Calculated properties

crystal & symmetry & system & functional & remark & result \\
\hline
Ge$_{3}$Hf$_{3}$N$_{8}$ & R$\bar{3}$m & - & r2SCAN+D3(BJ)-ATM & - & calculated bandgap energy 0.00 eV \\
CuGaNiSr & R3m & - & DFT-PBEsol & - & B$_{0}$ 66 GPa \\
zinc metagermanate & Amm2 & [010] axis strained uniaxially by +2.4% & DFT-PBEsol & without LO-TO splitting & highest-frequency Γ mode without LO–TO splitting 789 cm^-1 \\
Al$_{2}$As$_{3}$In$_{2}$Sb & R3m & [1$\bar{1}$00] axis strained uniaxially by +3% & DFT (r2SCAN) & - & softest optical mode frequency at q = 0 (negative if unstable) 31.57 cm^-1 \\